crystal & space group & theory & result \\
\hline
PdAu6In2 & C2/m & r²SCAN & N(E$_F$) including spin-orbit coupling 0.30 per eV per atom \\
tantalum niobium antimonide (Ta$_6$Nb$_5$Sb) & Immm & r²SCAN & N(E$_F$) including spin-orbit coupling 1.08 per eV per atom \\
europium uranium oxide (EuUO$_4$) & R-3m & r²SCAN & N(E$_F$) including spin-orbit coupling 0.82 per eV per atom \\
intermetallic CoRh$_2$Pt$_5$ & Fmmm & r²SCAN & N(E$_F$) including spin-orbit coupling 1.07 per eV per atom; atomisation energy per atom including spin-orbit effects 5.16 eV atom⁻¹ \\
intermetallic WCuAl$_2$ & Cmmm & r²SCAN & N(E$_F$) including spin-orbit coupling 0.36 per eV per atom; atomisation energy per atom including spin-orbit effects 4.74 eV atom⁻¹ \\
intermetallic MgAg$_2$Au$_8$ & C2/m & r²SCAN & N(E$_F$) including spin-orbit coupling 0.26 per eV per atom \\
intermetallic Ba$_2$Al$_7$Sn & P-4m2 & r²SCAN & N(E$_F$) including spin-orbit coupling 0.22 per eV per atom \\
PrAuPb & P63/mmc & r²SCAN & N(E$_F$) including spin-orbit coupling 0.33 per eV per atom \\